Calculated properties

PBEsol run on wurtzite Al0.75Sc0.25N alloyed with Mg and Hf at 4.17% and 4.17% of the cation sites, respectively, zero stress, one Al32Sc12Hf2Mg2N48 SQS supercell, best unconstrained minimum-energy path found for switching 48 f.u. (remark: not checked against measurements) finished: switching barrier = 64.6 meV per formula unit
PBEsol run on wurtzite GaN alloyed with Ca and Sn at 25% and 25% of the cation sites, respectively, zero stress, one Ga24Ca12Sn12N48 SQS supercell, best unconstrained minimum-energy path found for switching 48 f.u. (remark: not checked against measurements) finished: switching barrier = 63.9 meV per formula unit
r2SCAN+rVV10 run on polar Pca2₁ phase of ZrO2 with 6.25 cat.% Zn and 6.25 cat.% W, stress-free, one SQS (Zr28Zn2W2O64), homogeneous switching, polar layers become spacers and spacers become polar (remark: not checked against measurements; the band's highest image may be no saddle; another path to the same state is lower) finished: switching barrier = 73.8 meV per formula unit
r2SCAN+rVV10 run on Pca2₁ Hf0.75Zr0.25O2 with 6.25% Ti on the cation sites, zero stress, one Hf23Zr7Ti2O64 SQS supercell, best unconstrained minimum-energy path found for switching 32 f.u. (remark: not checked against measurements) finished: switching barrier = 56.3 meV per formula unit
r2SCAN+rVV10 run on La- and F-doped o-ZrO2 (Pca2₁), La on 6.25% of cation sites and F on 3.12% of anion sites, stress-free, one SQS (Zr30La2O62F2), homogeneous switching, polar layers become spacers and spacers become polar (remark: not checked against measurements) finished: switching barrier = 48.0 meV per formula unit, energy of the reversed state relative to the start, with the dopants left in place = 30.7 meV per formula unit, spontaneous polarization (half the charge switched along c) = 48.1 μC/cm²
HSE06 on r2SCAN+rVV10 geometries run on polar orthorhombic (Pca21) Hf0.5Zr0.5O2 with Ba on 3.12% of the cation sites and compensating vacancies on 1.56% of the O sites, (111) epitaxial film, -2% biaxial strain, alloy modeled by one Zr16Hf15BaO63 SQS, polarization reversal of 32 formula units along the lowest path found without constraints (remark: not checked against measurements) finished: switching barrier = 29.2 meV per formula unit
LDA run on wurtzite AlN alloyed with In and La at 12.5% and 12.5% of the cation sites, respectively, no applied stress, one quasirandom Al36In6La6N48 supercell, single-domain homogeneous reversal by way of the h-BN-type structure (remark: not checked against measurements) finished: switching barrier = 272.2 meV per formula unit, energy of the reversed state relative to the start, with the dopants left in place = 6.5 meV per formula unit, spontaneous polarization (half the charge switched along c) = 122.5 μC/cm²
HSE06 on r2SCAN+rVV10 geometries run on polar orthorhombic (Pca21) Hf0.75Zr0.25O2 with Ba on 3.12% of the cation sites and compensating vacancies on 1.56% of the O sites, no applied stress, one quasirandom Hf23Zr8BaO63 supercell, single-domain homogeneous reversal by way of the T phase (P4_2/nmc) (remark: not checked against measurements) finished: switching barrier = 67.0 meV per formula unit
HSE06 on r2SCAN+rVV10 geometries run on wurtzite AlN alloyed with Ca and Ge at 4.17% and 4.17% of the cation sites, respectively, zero stress, one Al44Ca2Ge2N48 SQS supercell, best unconstrained minimum-energy path found for switching 48 f.u. (remark: not checked against measurements) finished: switching barrier = 84.8 meV per formula unit
LDA run on Lu-substituted wurtzite GaN (33.3% cation-site substitution), ε = -1% (biaxial), (0001) film, Ga32Lu16N48 SQS supercell, collective wurtzite-to-wurtzite inversion via the layered-hexagonal geometry (remark: not checked against measurements) finished: switching barrier = 394.3 meV per formula unit, energy of the reversed state relative to the start, with the dopants left in place = 1.7 meV per formula unit, spontaneous polarization (half the charge switched along c) = 119.1 μC/cm²
HSE06 on r2SCAN+rVV10 geometries run on polar orthorhombic (Pca21) Hf0.5Zr0.5O2 with La on 6.25% of the cation sites and Ta on 6.25% of the cation sites, (001) film at 0% biaxial strain, one quasi-random Hf14Zr14La2Ta2O64 cell, uniform polarization reversal through the tetragonal structure (remark: not checked against measurements; probably an upper bound) finished: switching barrier = 41.5 meV per formula unit
r2SCAN+rVV10 run on Pca2₁ ZrO2 with 12.5% Ti on the cation sites, (001) layer under equibiaxial strain of 0%, one Zr28Ti4O64 special quasi-random cell, domain-wall-free switching through Pbcm with oxygen displaced across the cation layers (remark: not checked against measurements) finished: switching barrier = 107.1 meV per formula unit, energy of the reversed state relative to the start, with the dopants left in place = 0.3 meV per formula unit, spontaneous polarization (half the charge switched along c) = 71.2 μC/cm²
PBEsol run on Pca2₁ Hf0.5Zr0.5O2 with 6.25% Sn on the cation sites, (111) layer under equibiaxial strain of 0%, one Hf15Zr15Sn2O64 special quasi-random cell, domain-wall-free switching through Pbcm with oxygen displaced across the cation layers (remark: not checked against measurements) finished: switching barrier = 154.6 meV per formula unit, energy of the reversed state relative to the start, with the dopants left in place = 0.5 meV per formula unit, spontaneous polarization (half the charge switched along c) = 68.6 μC/cm²
HSE06 on r2SCAN+rVV10 geometries run on polar orthorhombic (Pca21) Hf0.5Zr0.5O2 with Er on 6.25% of the cation sites and compensating vacancies on 1.56% of the O sites, biaxially strained (0%) (111) film, single Hf15Zr15Er2O63 SQS, coherent polarization reversal by exchange of the polar and nonpolar spacer layers (remark: not checked against measurements) finished: switching barrier = 46.5 meV per formula unit
HSE06 on r2SCAN+rVV10 geometries run on wurtzite GaN alloyed with Mg and Ta at 16.7% and 8.33% of the cation sites, respectively, no applied stress, one quasirandom Ga36Mg8Ta4N48 supercell, single-domain homogeneous reversal by way of the h-BN-type structure (remark: not checked against measurements) finished: switching barrier = 326.1 meV per formula unit
r²SCAN run on Pca2₁ ZrO2 with 12.5% Ce on the cation sites, biaxially strained (-2%) (111) film, single Zr28Ce4O64 SQS, coherent polarization reversal by exchange of the polar and nonpolar spacer layers (remark: not checked against measurements) finished: switching barrier = 12.6 meV per formula unit, energy of the reversed state relative to the start, with the dopants left in place = 5.3 meV per formula unit, spontaneous polarization (half the charge switched along c) = 45.8 μC/cm²